Calculated properties

molybdenum monocarbide, (10-10)-oriented film, thickness ~8 Å, P replacing the outermost C atoms; GGA-PBEsol; electron work function 4.99 eV
vanadium dioxide(R), (100) facet, 6.9 Å thin film; GGA-PBE; electron work function 5.79 eV [lab value: VO2 (P21/c): work function 4.81 eV]